Simulation summary

cubic ScN [Fm$\bar{3}$m], (001)[110] shear loading, all other σ$_{ij}$ = 0 / DFT (r2SCAN) (remark: this method missed its lab check; in r2SCAN an instability sets in before the peak) / theoretical shear strength at the first true-stress peak 29.9 GPa / normalized ideal shear strength τ$_{max}$/G 0.166
cubic ZrN [Fm$\bar{3}$m], (001)[100] shear loading, all other σ$_{ij}$ = 0 / DFT (r2SCAN) (remark: this method missed its lab check) / theoretical shear strength at the first true-stress peak 31.9 GPa / normalized ideal shear strength τ$_{max}$/G 0.252
hexagonal SiC [P6$_3$mc], wurtzite phase, under pure shear stress on the (0001) plane in the [1$\bar{1}$00] direction / HSE06 on r²SCAN geometries (remark: the same calculation in r2SCAN missed its lab check) / ideal shear strength τ$_{max}$ (estimated at the strain where the r2SCAN stress peaks) 36.4 GPa
cubic Ag [Fm$\bar{3}$m], (111)[1$\bar{1}$0] shear loading, all other σ$_{ij}$ = 0 / DFT (r2SCAN) (remark: this method missed its lab check; so low a stress is rough, and there may be a later peak) / theoretical shear strength at the first true-stress peak 1.49 GPa / normalized ideal shear strength τ$_{max}$/G 0.081
tetragonal TiO$_2$ [I4$_1$/amd], anatase structure, shear on the (001) plane along [010], all other stress components relaxed / DFT (r2SCAN) (remark: this method missed its lab check; in r2SCAN an instability sets in before the peak) / theoretical shear strength at the first true-stress peak 6.62 GPa / normalized ideal shear strength τ$_{max}$/G 0.130